First-principles data

At the DFT-r2SCAN level, LiZn5F12 [Cmmm] shows a mean Bader basin volume (Li) of 3.0 Å³, a mean Bader basin volume (Zn) of 8.2 Å³ and a mean Bader basin volume (F) of 13.0 Å³.
At the DFT-r2SCAN level, Rh$_5$GaAl$_4$ [P4/mmm] shows a mean Bader basin volume (Rh) of 20.4 Å³, a mean Bader basin volume (Ga) of 10.7 Å³ and a mean Bader basin volume (Al) of 5.0 Å³.